Sn2MgO3 (Pmn21, no. 31), biaxially strained by -1% in the (001) plane | r²SCANh | calculated E_gap 2.04 eV